Calculated properties

We ran DFT-r2SCAN on vacancy-compensated Gd-doped ZrO$_{2}$ in the antipolar Pbca structure, 6.25% Gd on cation sites, 1.56% V_O on O sites (ε$_{xx}$ = ε$_{yy}$ = -1% referred to the polar phase's (001) plane, this phase's own lowest-energy orientation, one SQS realization, Zr$_{30}$Gd$_{2}$O$_{63}$) (remark: not checked against measurements) and found that its energy relative to the polar orthorhombic Pca2_1 film is -8.0 meV per formula unit.
We ran HSE06 on r2SCAN+rVV10 geometries on Ca-substituted perovskite BaZrO$_{3}$ (4 Ca on Ba sites per 8 formula units) (one quasi-random cell, stress-free, space group Pm) (remark: not checked against measurements) and found that its computed band gap E$_{g}$ is 5.0 eV.
When an O vacancy with added S near the interface of amorphous HfO2 on amorphous In2O3 (0.6 Å into the amorphous In2O3 from interface 1) is calculated with TASK (remark: one site in one model; shallow levels aren't counted; the passivant doesn't stay bonded at the defect), the stable defect charge at E$_{F}$ − E$_{V}$ = 0, with E$_{V}$ that of a-In$_{2}$O$_{3}$ is 4 e and the q at E$_{F}$ = E$_{CBM}$ of amorphous In$_{2}$O$_{3}$ is 0.00 e.
We ran transition-state theory on r2SCAN+rVV10 on the reaction C3H9OSi* + H2O → C3H10OSi + OH* at a full inhibitor layer of (dimethylamino)trimethylsilane (bound by SiMe3(NMe2) + H* → SiC3H9* + C2H7N; 3.9 per nm²) on a-Ta$_{2}$O$_{5}$ with a surface OH coverage of 4.7 per nm² (at a gas pressure of 10 Pa, in a 1.27 nm² simulation cell) (remark: this method missed its lab check on layers' densities and losses; one patch of a glass that a learned potential made; the slab has a lower form) and found that its Arrhenius activation energy of the surface reaction starting from the adsorbed state at 250 °C is 0.83 eV, its log10 A (s⁻¹), reaction from the adsorbed state, 250 °C is 13.3, its common logarithm of the forward reaction rate coefficient (per second, from the adsorbed state) at 250 °C is 5.4, its decadic logarithm of the reverse reaction rate constant, k in s⁻¹, at 250 °C is 8.5, its Arrhenius-form activation energy for release of the gaseous product from the surface at 250 °C is 0.93 eV and its log10 A (s⁻¹) for desorption of the gaseous product at 250 °C is 19.6.
We ran DFT-r2SCAN on an In atom (bonded to 6 O at 2.09 to 2.27 Å) in amorphous In-Ga-Zn oxide (In:Ga:Zn = 4:1:1) (defect-free, quenched sample 3) (remark: such values missed their lab check, which had only other elements; a learned potential made the glass) and found that its ¹¹⁵In quadrupolar coupling constant C_Q is 176 MHz and its η (EFG) is 0.68.
When cyclo[CH2CH2CH2CH2CH2CH2CHCH] adsorbed on Cu(111) is calculated with r2SCAN+rVV10//rev-vdW-DF2 (remark: the same calculation in rev-vdW-DF2 missed its lab check on binding energies), the adsorption free energy in the harmonic approximation at 200 °C and 10 Pa is 0.21 eV, the adsorption free energy in the harmonic approximation at 300 °C and 10 Pa is 0.48 eV and the adsorption free energy in the harmonic approximation at 400 °C and 10 Pa is 0.74 eV.
We ran LAK on r2SCAN geometries on a Ga atom (neighbours O at 1.82, 1.85, 1.86 and 1.86 Å; nearest metal Zn at 2.81 Å; 2.31 Å from the defect) at interstitial H (charge 0; as H on metal; nearest metals Zn at 1.7 Å, Ga at 2.3 Å, Ga at 2.6 Å, Ga at 2.9 Å and Ga at 3.0 Å) in amorphous In-Ga-Zn oxide (In:Ga:Zn = 1:2:1) (remark: a learned potential made the glass; the isotropic part lacks core polarization; this form is never the stable one in HSE06) and found that its isotropic average Tr(A)/3 of the ⁶⁹Ga hyperfine tensor is -58.4 MHz, its ⁶⁹Ga principal hyperfine coupling (smallest in magnitude) is -56.9 MHz, its intermediate-magnitude principal component of the gallium-69 hyperfine interaction is -58.5 MHz and its ⁶⁹Ga hyperfine tensor eigenvalue of greatest magnitude is -59.7 MHz.
When a defect pair of N on the O site and Cu in an interstitial position in α-quartz silicon(IV) oxide (charge +2, spin 1, about C1 symmetry, nucleus: Cu with 1 N at 1.85 Å and 2 O at 1.91 to 2.21 Å, part of the defect, 1.85 Å from the atom with the most spin) is calculated with DFT-HSE06 (remark: not checked against measurements), the C$_{Q}$(⁶³Cu) is -50.3 MHz and the quadrupole asymmetry parameter is 0.89.